DFT results

ScZrNi4Ga2 in #187 was studied in r2SCAN+rVV10, where its heat of formation equals -0.6 eV atom⁻¹. TiZrNi in I4mm was studied in RPA@r2SCAN, where its heat of formation equals -0.2 eV atom⁻¹. Within SOGGA, BeAg2SnTe2Se2 in #5 is found to have a heat of formation of -0.2 eV atom⁻¹. Within MACE-MPA-0 (machine-learned potential), Ni6Ga4MgAl in #139 is found to have a heat of formation of -0.4 eV atom⁻¹.